First-principles data

[r2SCAN] Sn₄S₂SeTe in I4̄m2, no. 119, using the Ge₄S₂SeTe cell parameters (remark: doubtful): density of states within about 0.2 eV of the Fermi level = 0.130 states/eV per atom
[PBE] Li₂MgTl in Fm3̄m, no. 225: density of states within about 0.2 eV of the Fermi level = 0.306 states/eV per atom, mean Fermi velocity = 10.22 10⁵ m/s
[revTPSS] TiWN in P3m1, -3% uniaxial strain along [0001]: density of states within about 0.2 eV of the Fermi level = 0.368 states/eV per atom, mean Fermi velocity = 5.470 10⁵ m/s
[WC] Ti₂TaMoRu₄ in P4/mmm, no. 123: density of states within about 0.2 eV of the Fermi level = 1.128 states/eV per atom
[PBE] CoPtNi2Si4 in Pm: density of states within about 0.2 eV of the Fermi level = 0.286 states/eV per atom
[rev-vdW-DF2] WSnSe₄ in P6̄m2, no. 187, biaxial ε∥ = -1.2%, (0001) plane: density of states within about 0.2 eV of the Fermi level = 0.369 states/eV per atom, energy relative to the unstrained cell = 2.873 meV/atom, mean in-plane stress, positive in tension = -1.683 GPa
[r2SCAN+rVV10] PbGeCTe in P3m1, no. 156, using the PbGeCSe cell parameters: density of states within about 0.2 eV of the Fermi level = 0.218 states/eV per atom, mean Fermi velocity = 13.01 10⁵ m/s
[PBEsol] CuPdNiSn in F4̄3m, no. 216, using the CuPdNiGa cell parameters: density of states within about 0.2 eV of the Fermi level = 0.433 states/eV per atom, mean Fermi velocity = 7.796 10⁵ m/s, largest spin moment on one atom = 0.000 μB
[LDA] ZrMoCN in P3m1, no. 156, [0001] axis strained uniaxially by -3%: density of states within about 0.2 eV of the Fermi level = 0.680 states/eV per atom, mean Fermi velocity = 3.140 10⁵ m/s, uniaxial stress, positive in tension = -9.155 GPa
[LDA] Hf₂ZrTiSi₄ in Pm, no. 6, biaxial ε∥ = +3%, (001) plane: density of states within about 0.2 eV of the Fermi level = 0.295 states/eV per atom
[LDA] TiPtTe₄ in P2/m, no. 10: density of states within about 0.2 eV of the Fermi level = 0.626 states/eV per atom
[PBE] HfZr₄C₂P₃ in R3̄m, no. 166: density of states within about 0.2 eV of the Fermi level = 0.347 states/eV per atom
[SCAN] YbScSi₂ in Amm2, no. 38: density of states within about 0.2 eV of the Fermi level = 0.540 states/eV per atom, mean Fermi velocity = 3.636 10⁵ m/s
[revTPSS] InNbS₂Se₂ in Pm, no. 6: density of states within about 0.2 eV of the Fermi level = 0.256 states/eV per atom
[PBEsol] ZrTiSe₄ in P4̄m2, no. 115, external pressure of 1 GPa (remark: doubtful): density of states within about 0.2 eV of the Fermi level = 0.134 states/eV per atom
[r2SCAN] niobium-germanium (Nb₃Ge) in Pm3̄m, no. 221: density of states within about 0.2 eV of the Fermi level = 0.846 states/eV per atom
[PBEsol] Hf₃ZrCN₃ in Pmm2, no. 25: density of states within about 0.2 eV of the Fermi level = 0.288 states/eV per atom
[LDA (VWN)] Mg4Bi2Se in P4/mmm: density of states within about 0.2 eV of the Fermi level = 0.373 states/eV per atom
[PBE] Ni₄GeSi₃ in Pm, no. 6, biaxial ε∥ = +3%, (001) plane: density of states within about 0.2 eV of the Fermi level = 0.278 states/eV per atom, mean in-plane stress, positive in tension = 6.923 GPa
[r2SCAN] Pd4GeSi in P-6m2: density of states within about 0.2 eV of the Fermi level = 0.462 states/eV per atom
[PBE] ZrWS₈ in P422, no. 89: density of states within about 0.2 eV of the Fermi level = 0.278 states/eV per atom
[PW91] Ge₃C in P4̄m2, no. 115: density of states within about 0.2 eV of the Fermi level = 0.102 states/eV per atom
[PBE] bcc iron in Im3̄m, no. 229, +3% (001) biaxial strain, out-of-plane dimension fixed: density of states within about 0.2 eV of the Fermi level = 1.041 states/eV per atom, mean Fermi velocity = 3.630 10⁵ m/s, spin polarisation near the Fermi level = 33.16 %, largest spin moment on one atom = 2.278 μB, energy relative to the unstrained cell = 25.33 meV/atom, mean in-plane stress, positive in tension = 10.67 GPa [experimental value: unstrained Fe (bcc, Im-3m): ordered moment 2.22 μB (for Fe, polarised neutron diffraction)]
[PBEsol] Li₂Sb₂O₃Te₃ in R3, no. 146, [0001] axis strained uniaxially by -3%: density of states within about 0.2 eV of the Fermi level = 0.089 states/eV per atom, energy relative to the unstrained cell = 3.929 meV/atom, uniaxial stress, positive in tension = -1.888 GPa